Computed values

Task: estimate the LAK on r²SCAN geometries result for a Zn atom (bonded to 4 O; 3.16 Å from the defect) at an O vacancy holding one H (charge +1; as H on metal; the missing O was bonded to 2 Ga and 1 Zn; nearest metals Zn at 2.0 Å, Ga at 2.5 Å, Ga at 3.3 Å, In at 3.6 Å and In at 3.7 Å) in a-InGaZnO4 (low density, 4.75 g/cc) (remark: such values missed their lab check; a learned potential made the glass; includes a lasting rearrangement of the glass; the sign means little, as η is near 1).
Answer: ⁶⁷Zn quadrupolar coupling constant C_Q -15.7 MHz

Q: What does transition-state theory on optB88-vdW//r²SCAN+rVV10 give for the reaction O-[C4H12NSi]* + Hf(NO3)4 → O-Hf(NO3)3* + [C4H12NSi]NO3 at a full inhibitor layer of bis(dimethylamino)dimethylsilane (bound by SiMe2(NMe2)2 + H* → SiC4H12N* + C2H7N; 2.1 per nm²), less one molecule per cell, on amorphous SiO2 with 4.1 OH per 100 Å² of surface (10 Pa gas pressure, 1.45 nm² cell) (remark: not checked against measurements; one patch of a glass that a learned potential made; the reference layer relaxed to a lower form; the slab has a lower form; with estimated vibrations)?
A: The log10 of the surface reaction rate constant relative to the adsorbed state, k in s⁻¹, T = 250 °C is -8.0.